With DFT-r2SCAN, we obtain for cubic ScZnIn [F4̄3m] a relative total energy ΔE of the ZrBeSi-type polymorph of -25 meV atom⁻¹.

Calculations on SbAs [P2/m] with r2SCAN+rVV10 yield a shear modulus G of 20 GPa and a Young's modulus E of 51 GPa.

Calculations on tetragonal CrNb₁₅O₁₃ [P4/mmm] with DFT-r2SCAN yield a bulk modulus B0 of 236 GPa.

Calculations on the (001) surface of Na2HgGe [Cmcm] with r2SCAN+rVV10 yield a specific surface energy of 0.67 J/m2.

Calculations on a tetragonal ZrTi₃Mn₄Fe₄(110) slab [P4̄m2] with DFT-r2SCAN yield a specific surface energy of 2.40 J/m2.

Calculations on a triclinic CuAl₃Te₅(001) slab [P1] with DFT-r2SCAN yield a specific surface energy of 0.34 J/m2.

Calculations on cubic LiHo₃S₄ [Pm3̄m] with DFT-r2SCAN yield a bulk modulus B0 of 94 GPa.

With PBEsol+DMFT at 600 K with a fixed double counting, paramagnetic, we obtain for orthorhombic Co₂Pd₂Te [Fdd2] (double counting: fixed, bands: pbesol, kelvin: 600) a band gap of the paramagnetic state from DMFT of 0.0 eV, a DMFT mass enhancement 1/Z of 4.10, a γ per formula unit (DMFT) of 142.8 mJ/(mol K²), a largest long-time local moment (z component, paramagnetic DMFT) of 1.30 μB and a maximum DMFT instantaneous local moment √⟨m_z²⟩ of 1.72 μB.

With DFT-HSE06, we obtain for orthorhombic LiCuPO₃F [Pnma] an average volume per atom of 16.5 Å^3/atom.

Calculations on tetragonal LiTi₂Fe₂Rh₄Sn₃ [I4/mmm] with DFT-r2SCAN yield a crystallographic density Dx of 9.16 g cm⁻³, an E_compound − E_competing phases of 74 meV atom⁻¹, a cohesion energy of 4.83 eV per atom and a density of states at the Fermi level of 0.32 per eV per atom.

With DFT-r2SCAN, we obtain for hexagonal Ti₄MoC₂N₃ [P6₃/mmc] a bulk modulus B0 of 304 GPa.

With DFT-r2SCAN, we obtain for Mo9Si [P-1] an E_compound − E_competing phases of 73 meV atom⁻¹, a cohesion energy of 5.59 eV per atom and a density of states at the Fermi level of 0.52 per eV per atom.

With DFT-r2SCAN, we obtain for CaPb(AsO4)2 [I-4m2] a crystallographic density Dx of 5.59 g cm⁻³, an E_compound − E_competing phases of 79 meV atom⁻¹ and a cohesion energy of 4.41 eV per atom.

With DFT-r2SCAN, we obtain for monoclinic GaMo₃N₅ [P2₁/m] a largest atomic magnetic moment of 0.66 μB, a saturation magnetization of 0.00 T, an absolute spin polarisation at the Fermi level of 0.00 % and an energy of the lowest non-ferromagnetic order relative to the ferromagnetic state of -116 meV per magnetic atom.

Calculations on cubic TaMoMn₂ [Fm3̄m] (double counting: fixed, bands: pbesol, kelvin: 600) with PBEsol+DMFT at 600 K with a fixed double counting yield a relative DMFT spectral weight of the magnetic ions at the poorer gap edge (taken as 0 for no gap or a gap set by a wide band) of 0.00 %.

Calculations on triclinic TiN₂O₆ [P1] with r2SCAN+U+rVV10 yield a magnetic moment of 0.00 μ_B/atom.